## Br<sub>3</sub>ClN<sub>4</sub>Th<sub>4</sub> (I4mm)
PET-MAD-S 1.6 (machine-learned potential) results
volume per atom: 21 A^3/atom

## MnPd<sub>5</sub> (P-62m), under +4.5% shear between [1-100] and [11-20]
HISS results
remark: not the ground state
calculated bandgap: 0.0 eV

## FeNbO<sub>6</sub>V (P1)
vdW-DF-C09 results
net magnetic moment μ: 0.4 μB per atom

## Al3Si (Pm-3m), on the lattice of Al3Ge
HSE12 results
remark: doubtful
electronic density of states near the Fermi level (within about 0.2 eV): 0.326 states/eV per atom
mean carrier speed at the Fermi energy: 13.13 10⁵ m/s